We ran ωB97M-V/SMD//B3LYP-D4 on the fourth transition state in the aqueous cleavage of the Si-N bond of Si(NH2)3-NH2 (a cluster model of silicon nitride) by HF with H3PO4 (3 further explicit waters, etchant at 1 mol/L, its parts already together, associative path; at this point: Si-N breaks) and found that its Wiberg bond index of the Si–N bond to the leaving group is 0.09, its IAO charge on the central Si atom is 1.84 e and its leaving N atom charge (IAO) is -0.85 e.

We ran ωB97M-V/SMD//B3LYP-D4 on the sixth transition state in the aqueous cleavage of the Si-N bond of Si(NH2)2(OH)-NHSiH3 (a cluster model of silicon nitride) by H2F3⁻ (3 further explicit waters, etchant at 1 mol/L, associative path; at this point: Si-N breaks) and found that its Wiberg bond index of the Si–N bond to the leaving group is 0.13, its IAO charge on the central Si atom is 1.88 e and its leaving N atom charge (IAO) is -1.00 e.

When the fifth transition state in the aqueous cleavage of the Si-N bond of Si(NH2)3-NH2 (a cluster model of silicon nitride) by H3PO4 with H3O⁺ (3 further explicit waters, etchant at 1 mol/L, its parts already together, associative path; at this point: Si-N breaks) is calculated with ωB97M-V/SMD//B3LYP-D4, the Wiberg bond index of the Si–N bond to the leaving group is 0.08, the IAO charge on the central Si atom is 1.82 e and the leaving N atom charge (IAO) is -0.86 e.

We ran ωB97M-V/SMD//B3LYP-D4 on the fourth transition state in the aqueous cleavage of the Si-N bond of Si(NH2)2(OH)-NHSiH3 (a cluster model of silicon nitride) by NH3 (3 further explicit waters, etchant at 1 mol/L, associative path; at this point: Si-N breaks) and found that its Wiberg bond index of the Si–N bond to the leaving group is 0.16, its IAO charge on the central Si atom is 1.74 e and its leaving N atom charge (IAO) is -0.98 e.

When the third transition state for Si–N bond breaking in silicon nitride wet etching by aqueous HF₂⁻ (cluster model Si(NHSiH₃)₂(OH)-NHSiH₃) (3 further explicit waters, etchant at 1 mol/L, associative path; at this point: Si-N breaks) is calculated with ωB97M-V/SMD//B3LYP-D4, the Wiberg bond index of the Si–N bond to the leaving group is 0.17, the IAO charge on the central Si atom is 1.84 e and the leaving N atom charge (IAO) is -0.99 e.

When the second TS of Si-N bond scission by HF in aqueous solution (Si(NHSiH₃)₂(OH)-NHSiH₃ cluster model of silicon nitride) (3 further explicit waters, etchant at 1 mol/L, associative path; at this point: Si-N breaks) is calculated with ωB97M-V/SMD//B3LYP-D4, the Wiberg bond index of the Si–N bond to the leaving group is 0.17, the IAO charge on the central Si atom is 1.84 e and the leaving N atom charge (IAO) is -1.00 e.

We ran ωB97M-V/SMD//B3LYP-D4 on the first transition state (TS1) for breaking the Si-N bond of the Si3N4 model cluster Si(NHSiH₃)₂F-NHSiH₃ with HCl in water (3 further explicit waters, etchant at 1 mol/L, its parts already together, associative path; at this point: Si-Cl forms) and found that its Wiberg bond index of the Si–N bond to the leaving group is 0.57, its IAO charge on the central Si atom is 1.79 e, its leaving N atom charge (IAO) is -0.96 e and its WBI of the forming Si–Cl bond is 0.22.

We ran ωB97M-V/SMD//B3LYP-D4 on the first intermediate in the aqueous cleavage of the Si-N bond of Si(OH)3-N(SiH3)2 (a cluster model of silicon nitride) by HO2⁻ (keeping its O-O bond) (3 further explicit waters, etchant at 1 mol/L, associative path; at this point: adduct) and found that its Wiberg bond index of the Si–N bond to the leaving group is 0.67, its IAO charge on the central Si atom is 1.81 e and its leaving N atom charge (IAO) is -1.33 e.

We ran ωB97M-V/SMD//B3LYP-D4 on the first saddle point along the reaction coordinate for Si–N cleavage by HF₂⁻ in water (SiBN modeled as a Si(NH₂)₃-NHBH₂ cluster) (3 further explicit waters, etchant at 1 mol/L, associative path; at this point: Si-F forms) and found that its Wiberg bond index of the Si–N bond to the leaving group is 0.69, its IAO charge on the central Si atom is 1.76 e, its leaving N atom charge (IAO) is -0.94 e and its WBI of the forming Si–F bond is 0.13.

When the third transition state in the aqueous cleavage of the Si-N bond of Si(NH2)2(OH)-NHSiH3 (a cluster model of silicon nitride) by HF with HCl (3 further explicit waters, etchant at 1 mol/L, its parts already together, associative path; at this point: H transfer) is calculated with ωB97M-V/SMD//B3LYP-D4, the Wiberg bond index of the Si–N bond to the leaving group is 0.62, the IAO charge on the central Si atom is 1.80 e and the leaving N atom charge (IAO) is -1.16 e.

We ran ωB97M-V/SMD//B3LYP-D4 on the eighth transition state in the aqueous cleavage of the Si-N bond of Si(NHSiH3)F2-NHSiH3 (a cluster model of silicon nitride) by water (helped by H3PO4) (3 further explicit waters, etchant at 1 mol/L, associative path; at this point: Si-N breaks) and found that its Wiberg bond index of the Si–N bond to the leaving group is 0.20, its IAO charge on the central Si atom is 1.95 e and its leaving N atom charge (IAO) is -0.98 e.

We ran ωB97M-V/SMD//B3LYP-D4 on the first intermediate in the aqueous cleavage of the Si-N bond of SiF3-N(SiH3)2 (a cluster model of silicon nitride) by water (helped by NH4⁺) (3 further explicit waters, etchant at 1 mol/L, associative path; at this point: adduct) and found that its Wiberg bond index of the Si–N bond to the leaving group is 0.74, its IAO charge on the central Si atom is 1.98 e, its leaving N atom charge (IAO) is -1.33 e and its Wiberg bond order (WBO) of the new silicon–oxygen bond is 0.56.